Computed values

zircon (ZrSiO4), V_O-La_Zr pair, charge -2, spin 1/2, about Cs symmetry by HSE06 -> net unpaired spin on all lanthanum atoms combined 0.10 electrons, net unpaired spin on all oxygen atoms combined 0.22 electrons, net unpaired spin on all silicon atoms combined 0.12 electrons, net unpaired spin on all zirconium atoms combined 0.56 electrons
Ge(110) surface with its remaining dangling bonds terminated by H, reaction F* + H* → HF(g) (recombinative desorption) at two bonded surface atoms (Ge-F and Sn-H), 1.36 nm² cell by HSE06-D3(BJ)//r²SCAN+rVV10 with a ωB97M-V cluster correction (remark: not checked against measurements) -> E_rxn to fully separated products 1.43 eV, surface reaction energy excluding product desorption 1.08 eV, product desorption energy 0.35 eV
Zr(NH2)2Cl2 + NH3 → Zr(NH2)3Cl + HCl (gas-phase protonolysis) by collision-limit rate theory on PW6B95-D3(BJ)//ωB97X-D3(BJ) (remark: the same calculation in ωB97M-V missed its lab check on rates; no saddle was found, and the real rate may be far lower) -> decadic logarithm of an upper limit on the reaction rate constant in cm³ per molecule per second at 100 °C in the high-pressure limit -23.4, decadic logarithm of an upper limit on the reaction rate constant in cm³ per molecule per second at 200 °C in the high-pressure limit -20.4, decadic logarithm of an upper limit on the reaction rate constant in cm³ per molecule per second at 300 °C in the high-pressure limit -18.4, decadic logarithm of an upper limit on the reaction rate constant in cm³ per molecule per second at 400 °C in the high-pressure limit -17.0
rhombohedral perovskite lanthanum aluminium oxide, V_La-F_O pair, charge -2, atom: O with 2 Al at 1.86 to 1.87 Å and 3 La at 2.53 to 2.66 Å, 2.7 Å from the defect by PBEsol ΔSCF on r²SCAN geometries (remark: such values missed their lab check) -> O 1s XPS chemical shift relative to the defect-free host -0.43 eV
Mo thermal ALD on Mo(111) with MoO2I2 as the precursor and Si2H6 as the co-reactant, doses: 10 Pa for 2 s then 100 Pa for 10 s, with 5 s purges by a mean-field microkinetic model on optB88-vdW//rev-vdW-DF2 (worse than guessing on published processes) (remark: this model missed its lab check; a real surface may go on oxidising; no growth of Mo, with solid SiO2 favoured; that may be false, as this functional puts deposition too far uphill) -> net number of Mo atoms deposited per unit area per cycle at 100 °C 0.00 atoms/nm², net number of Mo atoms deposited per unit area per cycle at 200 °C 0.00 atoms/nm²
SiBr4* on Si-terminated Mo3Si(110) precovered with 11.8 Si*/nm², 1.35 nm² cell by optB88-vdW//rev-vdW-DF2 (remark: the same calculation in rev-vdW-DF2 missed its lab check on clean surfaces) -> adsorption energy E_ads (negative = bound) -0.70 eV
rutile TiO2 (space group P42/mnm), Os on Ti's site, net spin 1 μB at charge -1 and 0 μB at charge -2 by HISS (remark: the spin is unsure; a lower electronic state was found; depends on the cell's size; such barriers missed their lab check, and real ones can be far lower) -> electron capture barrier E_b (classical, CCD, initial charge state q = -1) 0.03 eV, non-radiative electron-capture barrier by Marcus theory, starting from charge state -1 0.04 eV
alpha-AlF3(11-20), ligand transfer F* + SiCl2(CH3)2 → Cl* + SiFCl(CH3)2, which hands Cl to a top Al atom (originally bonded to 5 F), 1.39 nm² cell by r²SCAN+rVV10 (remark: this method missed its lab check on barriers; a more strongly bound state lies off this path) -> E_a,overall (largest rise from any state to a later one, incl. desorption) 0.98 eV
pristine copper (111) substrate, Al atom (bonded to 3 O, and to Cu of the surface) of intact adsorbed Al(OMe)3, coverage 1.14 per nm² by PBEsol ΔSCF on r²SCAN+rVV10 geometries (remark: not checked against measurements) -> core-level Al 2p3/2 binding-energy shift (relative to Al bonded to 3 O in gaseous Al(OMe)3, after adding the adsorbate-free surface's work function) -2.33 eV
the gas-phase reaction MoCl5(NH3) → MoCl5 + NH3 by a collision-limit estimate on ωB97M-V//PBE0-D3(BJ) (remark: not checked against measurements) -> log10 of the upper limit to the high-pressure-limit rate constant (s⁻¹) at 200 °C 6.0, log10 of the upper limit to the high-pressure-limit rate constant (s⁻¹) at 300 °C 8.0, log10 of the upper limit to the high-pressure-limit rate constant (s⁻¹) at 400 °C 9.4
clean (001) surface of GaAs in the β2(2×4) structure, reaction Si2H6(g) → SiH3* + SiH3* (dissociative adsorption) at the two atoms of one dimer (bare As and bare As), the dimer is a top one, 2.55 nm² cell by transition-state theory on RPBE//r²SCAN+rVV10 (remark: r2SCAN+rVV10 missed its lab check on barriers) -> log rate (base 10, s⁻¹ per free site) with the gas at 1 Torr as the initial state, at 400 °C -13.5, log rate (base 10, s⁻¹ per free site) with the gas at 1 Torr as the initial state, at 550 °C -10.6, log rate (base 10, s⁻¹ per free site) with the gas at 1 Torr as the initial state, at 700 °C -8.5
reaction H2* → 2 H* on Ru(10-15) precovered with 2.4 PhEt per nm², 1.69 nm² cell, PhEt: ethylbenzene by RPBE//rev-vdW-DF2 (remark: an adsorbed state may be short-lived; it may split as it lands; getting through the layer probably has a higher barrier; no saddle, as the path falls straight to the products; the top lies below the separated reactants or products) -> proposed-path barrier height above the adsorbed initial state -0.16 eV
β-Si3N4(0001) (NH2: 6.0 nm⁻², NH: 6.0 nm⁻²), band of the free N-H stretch of hydrogen-bonded NH2 bonded to Hf and Si (the lower in wavenumber of 2 such; one mode per cell) at the reacting site after the step N-HfCl(NH2)2* + NH3 → N-Hf(NH2)3* + HCl (earlier: HfCl4 binds at N-H and loses Cl as HCl, then NH3 replaces the grafted group's Cl with NH2, releasing HCl (twice)), 1.5 nm² cell by r²SCAN+rVV10 (remark: not checked against measurements; the product may have lower forms) -> absolute IR intensity A per cell (E-field perpendicular to the surface) 3.9 km/mol
reaction [WO3(OH)]⁻(aq) + C7H6O3(aq) ⇌ [WO2(C7H4O3)(OH)(H2O)]⁻(aq), ligand, in any protonation state: salicylate by LC-ωPBE-D3(BJ)/SMD//B3LYP-D4 with no outer waters (remark: not checked against measurements, and ωB97M-V/SMD's mean absolute error on binding constants is 9.3 log units) -> decadic logarithm of K_eq at 25 °C 2.2
amorphous indium gallium zinc oxide with an atomic ratio of In:Ga:Zn = 1:4:1, O atom (bonded to 2 In and 2 Ga; to 1 In and 2 Ga without the defect; 3.08 Å from the defect) at interstitial H (charge +1; as a hydroxyl; nearest metals Ga at 2.4 Å, In at 2.8 Å, Ga at 2.8 Å, Ga at 3.0 Å and In at 3.1 Å) by r²SCAN (remark: not checked against measurements; a learned potential made the glass; without the cell's charged background, about 0.2 eV higher per unit of positive charge; with the core hole its sign may differ) -> initial-state O 1s core-level binding energy shift relative to the O average in the defect-free film -0.13 eV, initial-state oxygen 1s core-electron binding energy minus that of the same atom without the defect 0.18 eV
Se vacancy plus one H atom near the interface of amorphous Al2O3 on monolayer WSe2, 1.6 Å into the monolayer WSe2 from interface 1 by r²SCAN+rVV10 (remark: one site in one model; includes a wider rearrangement of the stack; the passivant doesn't stay bonded at the defect; the defect moves or rebonds away from this site; its depth differs with its charge; not checked against measurements) -> binding energy (positive if bound) relative to interstitial H 0.4 Å into the amorphous Al2O3 (Fermi level at the VBM of monolayer WSe2) 0.17 eV, binding energy (positive if bound) relative to interstitial H 0.4 Å into the amorphous Al2O3 (Fermi level at mid-gap of monolayer WSe2) 0.17 eV
monoclinic ZrO2 (space group P21/c), Nb on Zr's site next to Si on Zr's site, charge -1, spin 1, about C1 symmetry, nucleus: Si with 4 O at 1.65 to 1.69 Å, part of the defect, 3.6 Å from the atom with the most spin by DD-PBE0 on HSE06 geometries (remark: the isotropic part lacks core polarization) -> ²⁹Si isotropic hf coupling (A_xx + A_yy + A_zz)/3 -9.71 MHz, axial spin-dipolar term b of the ²⁹Si A-tensor (A∥ = a_iso + 2b) -0.54 MHz
gas-phase dissociation ScH(iPr)2⁻ (rearranged) → ScH(iPr)⁻ + iPr by ωB97M-V//ωB97X-D3(BJ) (remark: not checked against measurements; spin-contaminated) -> dissociation energy D_0 2.43 eV
GaN(0001) carrying 3 Cl per 4 outermost Ga, one impact of a neutral 15 eV Ar atom, incident along the normal, aimed at a point 0.1 Å from the highest Ga atom, on a line that passes 1.78 Å from Cl 1.8 Å above the top and 1.85 Å from Cl 1.8 Å above the top, slab at 0 K by RPBE on r²SCAN geometries (remark: not checked against measurements; one trajectory, not a mean; too near zero to tell its sign) -> E(relaxed slab) + E(departed species at rest) − E(initial slab) − E(free projectile) -0.03 eV
reaction Ni(iPr-amd)2* + H* → Ni(iPr-amd)* + HiPr-amd* on Al-terminated NiAl(100), HiPr-amd: N,N'-diisopropylacetamidine, iPr-amd: N,N'-diisopropylacetamidinate by harmonic transition-state theory on rev-vdW-DF2 (remark: this method missed its lab check on barriers; the path may rise further; only an estimate, as no saddle converged) -> log10 of the reverse rate constant in s⁻¹ at 300 °C, per site at unit coverages -29.6
2H-molybdenum(IV) selenide, I_Se by DD-RSH-CAM (remark: not converged with the cell's size; this method missed its lab check) -> (1+/0) defect level above the top of the valence band 0.90 eV, (1+/0) defect level below the bottom of the conduction band 0.48 eV
ordered Hf0.5Zr0.5O2 (space group Pc), Y_Zr, net spin 1 μB at charge 0 and 0 μB at charge -1 by HSE06 (remark: the same atoms are lower as another defect; the host itself traps this carrier about as well) -> (0/1-) defect level above the top of the valence band 0.60 eV, (0/1-) defect level below the bottom of the conduction band 5.02 eV
ferroelectric orthorhombic hafnium(IV) oxide, Zr_Hf-Y_Hf pair, charge 0, spin 1/2, about C1 symmetry, nucleus: O with 3 Hf at 2.13 to 2.25 Å and 1 O at 2.35 Å, with the most spin by PBEsol on HSE06 geometries (remark: the electron may be partly the host's own) -> Fermi contact hyperfine coupling a_iso of ¹⁷O -27.5 MHz, anisotropic part b of the ¹⁷O hyperfine interaction (A∥ = a_iso + 2b) -67.6 MHz, ¹⁷O NQCC -6.01 MHz, spin-up minus spin-down electron count in the atom's Voronoi cell 0.440 electrons
Se-site-doped 2H-MoSe2 (P63/mmc) with an atomic ratio I/(Se + I) of 1% (3.2×10²⁰ cm⁻³), bulk layered crystal, periodic array of neutral dopants, at the undoped r2SCAN+rVV10 lattice, no spin-orbit coupling by r²SCAN on r²SCAN+rVV10 geometries (remark: not checked against measurements; one dopant per cell can't show mixed charge states) -> number of conduction-band electrons per donor 1
Ti-site Pd in amorphous Ti35Al15N50, mean over sites by r²SCAN (remark: a learned potential made the glass) -> Bader charge of Pd -0.04 e, volume enclosed by the zero-flux surfaces around Pd 17.4 Å^3, magnetic moment on Pd 0 μB, distance from Pd to its nearest neighbor 2.14 Å
the reaction H2O* → OH* + H* on Rh(211) precovered with 7.5 O per nm², 1.07 nm² cell by harmonic transition-state theory on RPBE//rev-vdW-DF2 -> base-10 logarithm of the forward reaction rate constant in s⁻¹ at 200 °C -0.9, base-10 logarithm of the forward reaction rate constant in s⁻¹ at 300 °C 1.3, base-10 logarithm of the forward reaction rate constant in s⁻¹ at 400 °C 3.0, log10 of the reverse rate constant in s⁻¹ at 300 °C, per site at unit coverages 4.0, common logarithm of the reaction probability per surface collision from the gas phase at 300 °C, layer blocking not included -13.5
w-Al0.67Sc0.33N(0001) capacitor (W(110) electrodes, shorted, V = 0), 8 cation planes thick, ordered alloy with zigzag chains of the rarer cation, bcc W strained to fit the film, abrupt single-domain model, with 1/3 N removed for each outermost cation at its top interface, polarized away from the top interface by r²SCAN+rVV10 (remark: the same calculation in HSE06 missed its lab check) -> Schottky barrier for electrons Φ_Bn (P away from the contact) 0.96 eV, electron barrier Φ_e at the interface with positive bound polarization charge 1.48 eV, Φ_p (P pointing away from the interface) 2.36 eV, Φ_p (P pointing toward the interface) 1.85 eV
C (space group Fd-3m), As on C's site next to interstitial C, charge 0, spin 1/2, about Cs symmetry, nucleus: C with 3 C at 1.33 to 1.40 Å, part of the defect and with the most spin by HSE06 (remark: its atoms moved far from the named sites) -> A(¹³C) principal value (smallest in magnitude) 0.98 MHz, middle principal component of the carbon-13 HFC tensor (ordered by magnitude) 1.91 MHz, largest-magnitude principal component of the carbon-13 HFC tensor 238 MHz, core contribution to A_iso(¹³C) -93.4 MHz
interstitial O near the interfaces of the Si(110)/SiO2/HfO2 stack, 2.3 Å into the amorphous HfO2 from interface 3, the second interface of SiO2 with HfO2, bonded to 3 Hf + 1 O at charge 0, bonded to 2 Hf at charge -2 by HISS (remark: one site in one model; shallow levels aren't counted) -> stable charge q for E_V ≤ E_F ≤ E_C of Si -2 e
ScBr3 + PH3 → Sc(PH2)Br2 + HBr (gas-phase protonolysis) by collision-limit rate theory on r²SCAN-D4//ωB97X-D3(BJ) (remark: the same calculation in ωB97M-V missed its lab check on rates; no saddle was found, and the real rate may be far lower) -> decadic logarithm of an upper limit on the reaction rate constant in cm³ per molecule per second at 100 °C in the high-pressure limit -30.3, decadic logarithm of an upper limit on the reaction rate constant in cm³ per molecule per second at 200 °C in the high-pressure limit -25.6, decadic logarithm of an upper limit on the reaction rate constant in cm³ per molecule per second at 300 °C in the high-pressure limit -22.5, decadic logarithm of an upper limit on the reaction rate constant in cm³ per molecule per second at 400 °C in the high-pressure limit -20.3
bulk solid CaO (space group Fm-3m), etch reaction CaO(s) + 2 Htfac(g) → Ca(tfac)2(g) + H2O(g) (tfac = trifluoroacetylacetonate) by RPBE//r²SCAN+rVV10 (remark: only r2SCAN+rVV10 has a lab check's verdict) -> energy of the overall reaction per atom removed -0.62 eV
silicon dangling bond with back bonds to two oxygen atoms and one silicon atom near the interface of SiO2 with Si0.75Ge0.25(110) strained to match the silicon lattice, 1.4 Å into the amorphous SiO2 from interface 1, total charge -1, reaction: Si-H → H in one of that atom's back bonds by HISS (remark: one path at one site in one model; the bonds that change differ from those named; the same calculation in HSE06 missed its lab check) -> energy of the transition state relative to the neutral passivated site alone and an electron at the conduction edge of Si0.75Ge0.25 3.04 eV